Simulation summary

tetragonal TiAu4 (I4/m), ε_biax = +0.8% in the (110) plane by PET-OMAD-S (machine-learned potential) => lowest optical phonon frequency at Γ (imaginary shown as negative) 70.47 cm^-1
tetragonal Co2NiRu5 (I4/mmm) by r²SCAN => lowest optical phonon frequency at Γ (imaginary shown as negative) 125.4 cm^-1
monoclinic Rb2AuCuSe2 (C2/m), constrained to the Cs2AuCuSe2 lattice by r²SCAN => lowest optical phonon frequency at Γ (imaginary shown as negative) 24.17 cm^-1, mean clamped-ion dielectric constant 4.064, zero-frequency electronic refractive index (directional average) 2.016
monoclinic AgBO2 (Cc) by r²SCAN => lowest optical phonon frequency at Γ (imaginary shown as negative) 51.58 cm^-1, mean clamped-ion dielectric constant 3.293, zero-frequency electronic refractive index (directional average) 1.815
Y2Pt2Ni (Immm) by GGA-PBEsol => lowest optical phonon frequency at Γ (imaginary shown as negative) 58.66 cm^-1, λep 0.938, 300 K electron mean free path 1.890 nm
orthorhombic Pd5Ag3 (Cmmm), -0.8% uniaxial strain parallel to [010] by PET-OMAD-S (machine-learned potential) => lowest optical phonon frequency at Γ (imaginary shown as negative) 89.33 cm^-1
HfNbFe (Imma) by HSE => lowest optical phonon frequency at Γ (imaginary shown as negative) 61.86 cm^-1
trigonal SnSe (P3m1), ε_biax = +2.4% in the (0001) plane, all other strains zero by r2SCAN+rVV10 => lowest optical phonon frequency at Γ (imaginary shown as negative) 140.3 cm^-1